First-principles data

| Crystal | Symmetry | System | Functional | Remark | Result |
|---|---|---|---|---|---|
| Bi<sub>7</sub>Te<sub>10</sub>I | P3m1 | - | r²SCAN+rVV10 | - | volume 35.6 Å³/atom |
| PbYDy<sub>2</sub>B | P4/mmm | - | DFT (r2SCAN) | 4f moments left out | net moment 0.00 μB/atom |
| Mn2Al | I4/mmm | - | DFT (r2SCAN) | - | energy of formation -0.19 eV/atom |
| ReB<sub>2</sub>S<sub>4</sub> | P-1 | (010) surface plane | r²SCAN+rVV10 | - | surface energy 0.54 J/m2 |